Computed values

C₄H₇BrINS₂ (Cc, no. 9) / DSH / theoretical band gap: 4.61 eV
chalcopyrite CuAlSe₂, +1.5% biaxial strain in the (100) plane / hybrid DFT (HSE06) / theoretical band gap: 2.25 eV [expt.: unstrained CuAlSe2 (I-42d): band gap 2.67 eV (direct)]
HfAu₂ (I4/mmm, no. 139), at 3 GPa / DFT (r2SCAN) / theoretical band gap: 0.00 eV
Sc₂TiZnN (P4/mmm, no. 123), -4.5% uniaxial strain along [001], other dimensions held / MS-B86bl / theoretical band gap: 0.00 eV
C₇Cl₉N (Fdd2, no. 43) / HSE06+D3(BJ) / theoretical band gap: 4.57 eV
PdCuSn₄ (P4/mmm, no. 123), +0.75% uniaxial strain along [001] / DFT-PBEsol / theoretical band gap: 0.00 eV
antiperovskite Ti₃InN, +1.2% biaxial strain in the (111) plane / mBEEF / theoretical band gap: 0.00 eV
RbCdCl₂Br (P4/mmm, no. 123) / GW (G₀W₀@HSE06) / theoretical band gap: 3.80 eV
Y₂SnTe₄ (P1̄, no. 2), C2/m order / DFT-PBEsol / theoretical band gap: 0.31 eV
NbNi7 (P-6m2) / mBEEF / theoretical band gap: 0.00 eV
AuPd5Sn6 (P-3m1) / DFT (LDA) / theoretical band gap: 0.00 eV
Ti₂AsPSe₈ (C2/m, no. 12) / HSE06+D3(BJ) / theoretical band gap: 0.00 eV
Rb2I3BrF2 (I4mm) / DFT (LDA) / theoretical band gap: 0.96 eV
Mn3Si (Pm-3n), at 2 GPa / HISS / theoretical band gap: 0.00 eV [expt.: Mn3Si (Fm-3m) at ambient pressure: band gap 0 eV (metallic, no gap)]
In₆GaP₄As₃ (R3m, no. 160) / B1WC / theoretical band gap: 0.77 eV
LaAu₂SbAs (P4/nmm, no. 129), on the lattice of LaPd2SbAs / hybrid DFT (HSE06) / theoretical band gap: 0.00 eV